BiSeBr (P2_1/m), in the BiTeBr lattice
functional: PET-MAD-S 1.6+D3(BJ) (machine-learned potential)
lowest optical phonon at the zone centre (negative if imaginary): 30.73 cm⁻¹

Nb5TaSn2 (P-4m2)
functional: DFT (LDA)
remark: doubtful: it includes the strain energy of another functional's geometry
formation energy: -0.18 eV/atom

Si2SSe3 (Cm)
functional: r2SCAN+D3(BJ)
mean electron effective mass: 0.78 m_e

Ge4Sn3C (Pm)
functional: MACE-MPA-0 (machine-learned potential)
highest zone-centre vibration of the computed cell: 455.9 cm⁻¹

Al2BP2As (I-4m2)
functional: DFT-PBEsol
transverse speed of sound in a polycrystal: 4.164 km/s
elastic Debye temperature: 526.8 K

PbLa2SnO6 (R3)
functional: DFT-PBEsol
mean electron effective mass: 1.58 m_e

antiperovskite Mg3NSb
functional: SCAN
volume: 16.3 Å³/atom

CsRb3TlBr5 (P1)
functional: DFT-r2SCAN
formation energy: -1.88 eV/atom

SnTaF6 (Fm-3m), in the FeTaF6 lattice
functional: DFT-PBEsol
density of states within about 0.2 eV of the Fermi level: 1.463 states/eV per atom

NaInSnF6 (P312), +1% biaxial strain in the (0001) plane, other dimensions held
functional: DFT-r2SCAN
energy relative to the unstrained cell: 0.763 meV/atom
mean in-plane stress, positive in tension: 0.673 GPa

β-Sn (I4_1/amd), -3.6% [100] uniaxial strain
functional: optB86b-vdW
density of states within about 0.2 eV of the Fermi level: 0.487 states/eV per atom
mean Fermi velocity: 12.64 10⁵ m/s
Drude plasma energy (mean over directions): 9.265 eV
resistivity times mean free path, ρλ (mean over directions): 8.023 10⁻¹⁶ Ω m²
uniaxial stress, positive in tension: -0.304 GPa

FrRbAg2TeSe (C2/m)
functional: PET-MAD-S 1.6+D3(BJ) (machine-learned potential)
volume: 33.4 Å³/atom